DFT-PBEsol predicts that Pt4CoCuAl6 in I4/mmm, no. 139 (-0.5% isotropic strain within the (001) plane) has a volume per atom of 13.6 Å^3/atom.
DFT-HSE06 gives Mn4Pt2ZnCu in C222, no. 21 a volume per atom of 14.8 Å^3/atom.